Task: estimate the r²SCAN+rVV10 result for the etch step (*Ge)(*Si)SiF2 + H(g) → (*Ge)SiHF2 + *Si• (H• breaking the Si-Si back bond; once the site has reacted with 1 F2) on Si0.5Ge0.5(100)-(2×1), with one F on each dimer atom (at a site with one Si that starts bonded to F at 1.59, F at 1.59, Si at 2.34 and Ge at 2.38 Å, whose 2.34 Å bond breaks, 1.22 nm² cell) (remark: not checked against measurements; one random arrangement of the alloy).
Answer: reaction energy ΔEr (product relative to isolated reactants) -1.36 eV

Q: What does rev-vdW-DF2 give for bond cleavage in SiH3Cl* giving SiH2Cl* + H* on Si-terminated C54-TiSi2(111) after preadsorption of 5.9 I atoms nm⁻² (1.36 nm² cell) (remark: not checked against measurements; the surface itself rearranges; the layer has a lower arrangement that the search missed)?
A: The reaction energy E_rxn, non-interacting separate adsorbates is 0.01 eV.

Q: What does rev-vdW-DF2 give for the reaction Cu(CH3N(CH2)CH2CH(CH3)O)* → Cu* + CH3N(CH2)CH2CH(CH3)O* on Al/Cu-terminated θ-CuAl2(101) (remark: this method puts whole depositions too far uphill; the surface itself rearranges)?
A: The reaction energy E_rxn, non-interacting separate adsorbates is 0.08 eV.

Task: estimate the rev-vdW-DF2 result for the formation of 2 NH2* from N2H4* on Rh(211) with acac preadsorbed at an areal density of 1.7 nm⁻² (1.78 nm² cell, acac: acetylacetonate) (remark: not checked against measurements).
Answer: reaction energy E_rxn, non-interacting separate adsorbates -1.89 eV

Q: What does r²SCAN+rVV10//rev-vdW-DF2 give for the CH3CH2OH* → CH3CH2O* + H* step on Mo(110) with a PhCH3 precoverage of 1.1 nm⁻² (1.75 nm² cell) (remark: not checked against measurements)?
A: The reaction energy E_rxn, non-interacting separate adsorbates is -1.79 eV.

Task: estimate the r²SCAN+rVV10//rev-vdW-DF2 result for cleavage of SiHI3* into SiHI2* + I* on a δ-Ni2Si(100) slab (cell axes b < a < c) terminated by Ni and pre-covered by 15.3 Si per nm² (1.05 nm² cell) (remark: not checked against measurements).
Answer: reaction energy E_rxn, non-interacting separate adsorbates -1.04 eV

Task: estimate the r²SCAN+rVV10//rev-vdW-DF2 result for the reaction [CH3][N]1[SiH]2[N]([CH3])[C]12[CH3]* → cyclo[C(CH3)(NCH3)N(CH3)SiH]* on Ni(111) (remark: not checked against measurements).
Answer: reaction energy E_rxn, non-interacting separate adsorbates 0.85 eV

Task: estimate the rev-vdW-DF2//r²SCAN+rVV10 result for the ligand transfer F* + HBr → Br* + HF, which hands Br to a top Al atom (originally bonded to 5 F) on α-AlF3(01-12) at its fivefold site (1.92 nm² cell) (remark: not checked against measurements; the ligand ends on another atom).
Answer: ΔE (most strongly bound state found → separated products) 1.44 eV